First-principles data

P4mm polymorph of BaTiO$_{3}$ in the bulk, at -1% biaxial strain in its (001) plane by r²SCAN+rVV10 (remark: not checked against measurements) → edge a of its 5-atom cell 3.926 Å, edge b of its 5-atom cell 3.926 Å, edge c of its 5-atom cell 4.118 Å